First-principles data

Compound	Space group	Functional	Lowest optical phonon at the zone centre (negative if imaginary) [cm⁻¹]
tetragonal Ni12AlSi3	P4/mmm	MACE-MPA-0 (machine-learned potential)	87.51
Hg2ZnSTe2	I-4m2	optPBE-vdW	21.78
VFe3	Pm-3m	MACE-MPA-0 (machine-learned potential)	138.9
B7P4Sb3	R3m	MACE-MPA-0 (machine-learned potential)	49.30
triclinic C32H22Br2O2	P-1	rVV10	22.41
trigonal Hf5Mo4	P-3m1	DFT (PBEsol)	70.89
MoGaOF2	P4/mmm	SevenNet-l3i5 (machine-learned potential)	-137.8
trigonal BaPtTeS6	P312	MACE-MPA-0 (machine-learned potential)	11.24
tetragonal TiZnIn2	P4/mmm	WC	95.21
monoclinic Zr2CoPtSi2	C2/m	PET-OMat-S (machine-learned potential)	119.2
tetragonal W2Pt4CuNi	P4/nmm	MACE-MPA-0 (machine-learned potential)	53.28
orthorhombic Ca2Ti2O5	Pmmm	MACE-MPA-0 (machine-learned potential)	-86.33